{"compound": "SrThBr6", "system": "I_Br center (next to 2 Th) in a sheet, 1/24 substitution", "method": "HISS", "electron affinity [eV]": 3.45}
{"compound": "In4Hf3O12", "space_group": "#1", "method": "MVS", "median energy of the optical transitions [eV]": 9.645}
{"compound": "Mo4S5Se2Te", "space_group": "#6", "method": "SCAN+rVV10", "calculated smallest direct gap [eV]": 1.552}
{"compound": "GaO(100)", "space_group": "#71", "system": "t_film = 9.8 Å", "method": "HISS", "calculated band gap [eV]": 2.44}
{"compound": "Pd2Ag5", "space_group": "C2/c", "system": "(001) surface, 11.0 Å film", "method": "DFT-HSE06", "remark": "doubtful: it includes the strain energy of another functional's geometry", "surface energy [J/m²]": 1.12}
{"compound": "Hf3NbAl2C2", "space_group": "#156", "system": "Zn_Al center (next to 6 Al, 3 Hf and 3 Nb), 1/8 substitution", "method": "DFT-r2SCAN", "substitution energy [eV]": 0.81}
{"compound": "PbCdSTe(11-20)", "space_group": "#160", "system": "t_film = 4.2 Å", "method": "DFT-r2SCAN", "electron affinity [eV]": 3.27}
{"compound": "beta-In2S3", "system": "Hg_In center (site 2 of 3), 1/16 substitution", "method": "DFT-r2SCAN", "calculated widest gap near the Fermi level [eV]": 1.339, "calculated gap between filled and empty levels [eV]": 0.000, "expt.": "undoped In2S3 (β, I41/amd): band gap = 2.0 eV"}
{"compound": "KFeAgF6", "space_group": "#5", "method": "DFT-PBEsol", "lowest optical phonon at the zone centre (negative if imaginary) [cm⁻¹]": 53.48}
{"compound": "Ti2Ni2AlBi(110)", "space_group": "#122", "system": "t_film = 6.2 Å", "method": "DFT-PBEsol", "work function [eV]": 4.16}
{"compound": "Mn2NiAl3(110)", "space_group": "#123", "system": "t_film = 3.9 Å", "method": "DFT-r2SCAN", "surface energy [J/m²]": 1.69}
{"compound": "BiCrS3", "space_group": "P-1", "system": "Sn substituting for Bi, 1 in 6", "method": "DFT (LDA)", "remark": "doubtful: it includes the strain energy of another functional's geometry", "substitution energy [eV]": -0.51}